{"compound": "geikielite (MgTiO3)", "space_group": "R-3", "system": "(0001) surface, ending in Mg over 3 O, from the bulk band edges", "method": "DFT-r2SCAN", "electron affinity [eV]": 2.0}
{"compound": "VAlGa2O6", "space_group": "C2/c, #15", "system": "(100) surface plane, terminated by Ga over O, from the bulk band edges", "method": "r²SCAN+U", "electron affinity [eV]": 4.5}
{"compound": "Al2Ba3As4", "space_group": "Pnma, #62", "system": "(001) surface plane, terminated by As over 2 Al, from the bulk band edges", "method": "DFT-HSE06", "electron affinity [eV]": 3.3}
{"compound": "AlAg2AsSe4", "space_group": "I-4, #82", "system": "(110) surface plane, terminated by AgAlSe2 over Se, from the bulk band edges", "method": "DFT-HSE06", "electron affinity [eV]": 4.0}
{"compound": "Sc2GeTe4", "space_group": "C2/m, #12", "system": "(40-1) surface plane, terminated by a half layer of Ge over Te, from the bulk band edges", "method": "r²SCAN+rVV10", "electron affinity [eV]": 4.4}
{"compound": "Ag3SbSe2S2", "space_group": "C2, #5", "system": "(100) surface plane, terminated by Ag over Se, from the bulk band edges", "method": "r²SCAN+rVV10", "electron affinity [eV]": 5.0}
{"compound": "WMg2O5", "space_group": "Cmcm, #63", "system": "(001) surface plane, terminated by Mg over O, from the bulk band edges", "method": "DFT-HSE06", "electron affinity [eV]": 4.2}
{"compound": "HfS2", "space_group": "P6_3/mmc, #194", "system": "(0001) surface plane, terminated by S over Hf, from the bulk band edges", "method": "DFT-HSE06", "electron affinity [eV]": 5.1}
{"compound": "Sr7GeN6", "space_group": "Pbcn, #60", "system": "(100) surface plane, terminated by Sr over Sr and N, from the bulk band edges", "method": "DFT-r2SCAN", "electron affinity [eV]": 0.3}
{"compound": "Ba4Cu2O7", "space_group": "P21/c", "system": "(001) surface, ending in O over Ba, O and Cu, from the bulk band edges", "method": "DFT-r2SCAN", "electron affinity [eV]": 3.1}
{"compound": "ScBi3Se6", "space_group": "P2_1/m, #11", "system": "(100) surface plane, terminated by BiSe over Se, from the bulk band edges", "method": "DFT-HSE06", "electron affinity [eV]": 3.7}
{"compound": "CaTiTeO6", "space_group": "P312", "system": "(11-20) surface, ending in 2 O over O, from the bulk band edges", "method": "DFT-r2SCAN", "electron affinity [eV]": 4.9}